Calculated properties

Q: What does DFT (r2SCAN) give for rhombohedral Si2AsH4 (R-3, no. 148)?
A: The volume is 17.8 Å³ per atom.